Computed values

Task: estimate the r2SCAN+rVV10 result for lithium aluminum disulfide in R-3m, #166.
Answer: minimum energy separation to the next conduction band for states near the CBM 1.94 eV, electron effective mass in the lightest direction 0.37 mₑ, heaviest principal electron mass 1.84 mₑ, energy separation between the CBM and the opposite-spin conduction band edge 0.00 eV, vertical energy gap from the conduction band edge to the next band up 2.04 eV and smallest energy separation to the next band among states near the valence band maximum 0.00 eV

Task: estimate the r2SCAN+rVV10 result for BN in P63mc.
Answer: minimum energy separation to the next conduction band for states near the CBM 0.32 eV, electron effective mass in the lightest direction 0.49 mₑ, heaviest principal electron mass 0.52 mₑ, energy separation between the CBM and the opposite-spin conduction band edge 0.00 eV, vertical energy gap from the conduction band edge to the next band up 0.39 eV and smallest energy separation to the next band among states near the valence band maximum 0.00 eV